formula & space group & case & method & remark & result \\
\hline
La-substituted rutile TiO$_{2}$ (8-f.u. supercell, 2 La_Ti, 1 oxygen vacancy) & - & lowest-energy ordering identified, epitaxial (110) film strained biaxially by +2%, P1, parent rutile axes with a ≤ b, single-domain state at T = 0 K, strain held fixed & LDA & the same calculation in r2SCAN+rVV10 missed its lab check; the rutile cell is partly reconstructed; for one orientation of the dopants; undoped rutile TiO2 comes out much too soft & minimum principal static relative permittivity 13.4; intermediate principal static dielectric constant 24.4; highest principal value of the static permittivity tensor 40.9 \\
4H-SiC & P63mc & interstitial Fe, 4H polytype, charge +2, no free-carrier scattering, averaged over directions & HSE06 (partly with r²SCAN force constants) + T-matrix and Boltzmann transport & the same calculation in r2SCAN missed its lab check on dopants that give free carriers; the defect's scattering is probably a little low & defect density required to reduce the lattice thermal conductivity by 10% at room temperature 6.8e+18 per cm³; defect density required to reduce the lattice thermal conductivity by 50% at room temperature 9.7e+19 per cm³ \\
the aqueous cleavage of the Si-N bond of Si(NH2)3-N(SiH3)2 (a cluster model of silicon nitride) by NH3 & - & 3 further explicit waters, etchant at 1 mol/L, associative path & ωB97M-V/SMD//B3LYP-D4 & this method missed its lab check; ωB97M-V's Si-N barriers are far below those from measured etch rates & maximum Gibbs energy rise from the reactants or any minimum to a later transition state at 25 °C 117.5 kJ/mol; base-10 logarithm of the per-bond Eyring rate in s⁻¹ at 25 °C and an etchant concentration of 1 mol L⁻¹ -7.8; log10 of the dilute-limit bimolecular TST rate constant per bond in M⁻¹ s⁻¹ at 25 °C -7.8 \\
amorphous In-Ga-Zn oxide (In:Ga:Zn = 2:2:1) & - & O atom (bonded to 2 In and 1 Ga at 1.86 to 2.10 Å), defect-free, quenched sample 6 & LAK on r²SCAN geometries & such values missed their lab check; a learned potential made the glass & ¹⁷O quadrupole coupling C_Q (eQV_zz/h) 4.46 MHz \\
amorphous In-Ga-Zn-O (In:Ga:Zn = 1:4:1) & - & O atom (bonded to 1 In and 2 Ga at 1.89 to 2.18 Å), pristine structure from quench run 1 & r²SCAN with semicore states & such values missed their lab check; a learned potential made the glass & ¹⁷O quadrupole coupling C_Q (eQV_zz/h) 3.84 MHz \\
c-boron nitride & - & interstitial Mg, charge state +2 & PBEsol (partly with r²SCAN force constants) + T-matrix & not checked against measurements; the defect's scattering is probably a little low; a weak resonance can come from the cell's size; from a small supercell, whose images affect the defect strongly & resonance frequency for phonon scattering 8.5 THz \\
AlN(10$\bar{1}$0) slab, initially bare, with Cl surface coverage of 13.0 atoms per square nanometre & - & reaction Cl(g) → Cl(surface), in-plane supercell area: 0.93 nm2 & HSE06//r²SCAN+rVV10 & not checked against measurements; a rebuilt layer, which a real surface needn't reach & avg. reaction energy, zero to current coverage -2.37 eV \\
ZnTe & F-43m & interstitial C & G0W0@r²SCAN + r²SCAN+rVV10 relaxation energies & a lower state may be missing; spin-orbit coupling matters here, and is left out; not converged with the cell's size; not checked against measurements & double acceptor level (-/2-) above E$_{v}$ 2.15 eV \\
near-interface Si vacancy in SiO$_{2}$/Si(111) & - & 0.9 Å from interface 1 into the Si, bonds to 1 O and 3 Si & HSE & one site in one model; this method missed its lab check & Fermi contact coupling of 29Si at the atom carrying the most spin, charge state -1 -369.0 MHz \\
m-hafnium dioxide & - & Hf-site Sn neighboring a vacancy on the O sublattice, O site with Hf coordination number 3 and average bond distance 2.08 Å, supercell moment 0 μB for charge +2, 1 μB for charge +1, metastable atomic arrangement for charge +2 & DD-r²SCAN & one charge is never the lowest (negative U); such values missed their lab check & E$_{em}$ for electron capture at q = +2 (vertical, if radiative) 1.44 eV; vertical defect-to-conduction-band transition energy, initial charge +1 4.50 eV \\
gaseous SiF3Cl⁻ & - & doublet, anion of: chlorotrifluorosilane & ωB97X-D3(BJ) & - & net Hirshfeld charge on the Si atom 0.24 e; Hirshfeld q$_{min}$(F) -0.30 e; highest Hirshfeld charge on any F atom -0.26 e; net Hirshfeld charge on the Cl atom -0.41 e; Hirshfeld ρ$_{s}$(Si) 0.63; lowest Hirshfeld atomic spin density among the F atoms 0.03 \\
TiO$_{2}$ in the rutile structure with Si occupying 1 of the Ti sites in 8 formula units & - & (110) film at +2% biaxial strain, space group C2, the ideal rutile cell's axes a ≤ b, single domain at 0 K and fixed strain & r²SCAN+rVV10 with PBEsol's Born charges and ε∞ & this method missed its lab check; functionals disagree on how polar it is; for one orientation of the dopants; seems to include a switch that may be irreversible; the cell is polar, so this may be a frozen ferroelectric's response; undoped rutile TiO2 comes out much too soft & out-of-plane differential permittivity averaged over fields from −1 to +1 MV/cm 199; through-thickness polarization induced by a 1 MV/cm field 17.51 μC/cm²; energy stored per unit volume at a through-thickness field of 1 MV/cm 5.71 J/cm³ \\
wet-etch step in which aqueous OH⁻ breaks the Si-O bond of SiF$_{2}$-O in a SiF$_{2}$O(SiH$_{2}$O) ring model of strained SiO$_{2}$ & - & microsolvated by 3 extra waters, 1 mol/L etchant, associative route & LC-ωPBE-D3(BJ)/SMD//B3LYP-D4 & this method missed its lab check; rough, as its top isn't a saddle & maximum Gibbs energy rise from the reactants or any minimum to a later transition state at 25 °C 38.5 kJ/mol; base-10 logarithm of the per-bond Eyring rate in s⁻¹ at 25 °C and an etchant concentration of 1 mol L⁻¹ 6.0 \\
orthorhombic IrGe & Pnma, #62 & r2SCAN-optimized geometry with lattice parameters b < a < c & LAK & - & resistivity–mean free path product for transport along a, constant-λ approximation 17.7 ×10⁻¹⁶ Ω m²; b-axis ρ₀λ figure of merit in the constant-mean-free-path approximation 7.91 ×10⁻¹⁶ Ω m²; c-axis ρ₀λ figure of merit in the constant-mean-free-path approximation 11.8 ×10⁻¹⁶ Ω m²; ρλ product (constant mean free path, from the direction-averaged conductivity) 11.2 ×10⁻¹⁶ Ω m² \\
perovskite BaTiO3 with 2 interstitial H and 1 Ba vacancy in 8 formula units & - & lowest arrangement found, stress-free, space group P1, pseudocubic axes a ≤ b ≤ c & LDA & the same calculation in PBEsol on the r2SCAN+rVV10 structure missed its lab check & optical dielectric constant ε$_{opt}$ (E ∥ a) 6.15; optical dielectric constant along the b axis 5.73; high-frequency relative permittivity parallel to the c axis 5.68 \\
the transition state of the gas-phase reaction HfI4 + cyclo[NHSiH2NHSiH2] → Hf(NHSiH2NHSiH2I)I3 & - & singlet path; second reactant: a molecular model of a silazane ring of two Si; surface modeled: silicon nitride & ωB97X-D3(BJ) & - & Hf···I separation in the bond undergoing cleavage 2.82 angstrom; Mayer bond order for the Hf-I bond being cleaved 0.76; Si···N separation in the bond undergoing cleavage 1.94 angstrom; Mayer bond order for the Si-N bond being cleaved 0.71; interatomic distance R(Hf-N) of the incipient bond 2.20 angstrom; Mayer bond order of the forming Hf-N bond 0.61 \\
decomposition of surface-bound Al(CH$_{3}$)$_{3}$Cl to surface-bound Al(CH$_{3}$)$_{3}$ and chlorine adatom on Rh(111) & - & - & r²SCAN+rVV10//rev-vdW-DF2 & the same calculation in rev-vdW-DF2 missed its lab check; a pose with a barely broken bond is lower; an earlier saddle may be higher; the saddle is mainly another motion than the bond's breaking; the slab's lower magnetic state isn't used; further bonds break past the saddle & activation barrier relative to the adsorbed reactant 0.33 eV \\
a free-standing (100) film of 6 cation layers cut from polar orthorhombic (Pca21) HfO2 & - & polar axis c, 1×2 cell, bare, doped with 1 Al for Hf and 1 interstitial H per 51 Å² cell, dopants in the middle layers & r²SCAN on r²SCAN+rVV10 geometries & not checked against measurements; the doped film is only metastable & reaction energy for Al doping that consumes corundum and H$_{2}$O and yields monoclinic HfO$_{2}$ 0.482 eV per Al; magnitude of the dopant-induced change in the vacuum potential step across the slab 0.09 eV \\
clean Cu(111) surface & - & reaction HfCl4 → HfCl3* + Cl* at a full inhibitor layer of diethyl sulfide (bound by Et2S → C4H9S* + ½ H2; 2.7 per nm²), less one molecule per cell,, 1.48 nm² periodic slab model & rev-vdW-DF2//r²SCAN+rVV10 & not checked against measurements; the inhibitors move aside, over an unknown barrier & E$_{TS}$ relative to the separated reactants -0.88 eV; E$_{TS}$ − E$_{IS}$, with the adsorbed state as initial state (IS) 0.22 eV; change in transition-state energy due to the inhibitor (inhibited − uninhibited, most favorable site on each) -0.24 eV; energy change of reaction from isolated reactants to adsorbed products -0.96 eV \\
beta-trisilicon tetranitride & P6$_{3}$/m, #176 & N-site C neighboring Si-site P, charge +1, spin 1/2, on the N site with 3 Si at a mean 1.73 Å, about Cs symmetry, nucleus: Si with 3 N at 1.72 to 1.73 Å and 1 C at 1.84 Å, 1.84 Å from the atom with the most spin, mean of 2 alike & HSE & - & net unpaired spin inside the atomic Voronoi polyhedron 0.009 electrons; site-projected net spin of s character (PAW sphere) -0.004 electrons; spin-up minus spin-down p occupation in the atom's PAW sphere -0.006 electrons; N$_{d}$↑ − N$_{d}$↓ in the atom's PAW sphere 0.007 electrons \\
TiSb2 & I4/mcm & r2SCAN structure & r²SCAN + SOC + Boltzmann transport with a constant mean free path & the same calculation in r2SCAN missed its lab check & apparent carrier concentration from the magnitude of the mean Hall coefficient at 295 K 0.180 ×10²² cm⁻³; Hall mobility per nanometre of carrier mean free path (T = 295 K) 4.80 cm²/Vs \\
amorphous hydrogenated silicon carbonitride (a-SiCN:H) containing 39 at.% hydrogen (Si$_{36}$N$_{22}$C$_{28}$H$_{54}$ model) & - & reaction Si-CH3 + H2 → Si-H + CH4 of one molecule with one Si-CH3 bond, before reaction, with the molecule adjacent to one 1.87 Å bond selected for low transition-state energy, the Si under attack bound to 2 N and 2 C, the leaving C to 3 H and 1 Si at 109°, 110° and 114° from the bond & r²SCAN+rVV10 & the glass is a bond-switching model & Si(attacked)–C(leaving) distance 1.87 angstrom; Si···H separation of the attacked centre and the guest molecule's attacking atom 3.19 angstrom; internuclear distance r between the attacking and transferred H atoms of the molecule 0.75 angstrom; d(C_leaving–H_transferred) 3.36 angstrom \\
neutral Sc atom interacting with a neutral Re atom in vacuum & - & lowest electronic state found, relative to the separated-atom limit & scalar-relativistic CCSD(T) & not checked against measurements & potential energy of interaction with the atoms 0.9 Å apart 218.9 eV \\
nickel (100) surface, bare before adsorption, with 8.3 × 10¹⁴ N atoms/cm² adsorbed & - & reaction N(g) → N(surface), in-plane supercell area: 0.96 nm2 & r²SCAN+rVV10 & this method missed its lab check; its electronic state is in doubt & avg. reaction energy, zero to current coverage -5.82 eV \\
aqueous reaction H3PO4 + Si(OH)3(NHSi(OH)3) → Si(OH)3(NH2) + Si(OH)3(OP(O)(OH)2) & - & purely implicit solvation in pure water, undissociated molecules at 1 M & LC-ωPBE-D3(BJ)/SMD//B3LYP-D4 & checked against only a few measurements & reaction free energy at 25 °C -32.1 kJ/mol \\
bond-breaking step that turns adsorbed CH$_{2}$NCH$_{2}$ into adsorbed CH$_{2}$NCH plus hydrogen adatom on Al/Co-terminated CoAl(110) & - & - & harmonic transition-state theory on optB88-vdW//rev-vdW-DF2 & the same calculation in rev-vdW-DF2 missed its lab check on barriers & 200 °C forward rate constant, log10(k/s⁻¹) 7.4; 300 °C forward rate constant, log10(k/s⁻¹) 8.4; 400 °C forward rate constant, log10(k/s⁻¹) 9.1; log10 of the reverse rate coefficient in s⁻¹ per surface site at 300 °C, for unit coverages of the reacting species 6.1 \\
2L-ZrSe$_{2}$ (antiparallel, AbC AcB → AbC BaC sliding) & - & under -2% biaxial strain, stacking listed bottom to top, anions in uppercase & LDA & the same calculation in r2SCAN+rVV10 missed its lab check; rough, as the gap is nearly or fully closed & shear DW width (FK model) 4.13 nm \\
Ru(hcp)/Mo(bcc) interface in the (0001)/(001) orientation & - & bottom layer named first, 5:3 surface-cell coincidence, residual strain ≤ 2.6%, close-packed rows at 14° to those of the preceding crystal & LAK + Landauer transport & the same calculation in r2SCAN missed its lab check; an idealized interface; a lower structure may exist & areal resistance 1.15 fΩ m²; mean electron reflection probability for incidence from the lower Ru 68.9 %; R̄ (incident from top Mo) 54.5 %; Landauer conductance per unit area 0.5381 ×10¹⁵ S/m² \\
one I atom in Nb(110) (substitutional site, top surface layer) & - & structural relaxation displaces iodine from the site & BEEF-vdW on rescaled rev-vdW-DF2 geometries & the same calculation in rev-vdW-DF2 missed its lab check on pure metals & incorporation energy of I in place of Nb (I supplied by gaseous HI minus ½ H$_{2}$, displaced atom going to crystalline Nb) -1.59 eV; E$_{segr}$ from a like site at 4.6 Å depth to this site (negative if exothermic) -2.83 eV \\
gas-phase dissociative electron attachment e⁻ + Si(OMe)3(StBu) → Si(OMe)3 + StBu⁻ & - & - & PBE0-D3(BJ)//ωB97X-D3(BJ) & not checked against measurements & thermochemical onset at 0 K 2.02 eV \\
orthorhombic La$_{3}$Pd$_{4}$Si$_{4}$ & Immm, #71 & r2SCAN-relaxed structure, a < b < c & PBEsol + Boltzmann transport with a constant mean free path & the same calculation in r2SCAN missed its lab check; so anisotropic that a polycrystal's value can lie far from the mean & apparent carrier concentration from the magnitude of the mean Hall coefficient at 295 K 5.19 ×10²² cm⁻³; Hall mobility per nanometre of carrier mean free path (T = 295 K) 0.746 cm²/Vs \\
gas-phase reaction YF3 → YF2 + F & - & - & ωB97M-V//PBE0-D3(BJ) & not checked against measurements & bond-breaking enthalpy at 298 K 652.4 kJ/mol; ΔG (298 K, 1 bar) 612 kJ/mol; ΔG (500 K, 1 bar) 584 kJ/mol; ΔG (700 K, 1 bar) 555 kJ/mol \\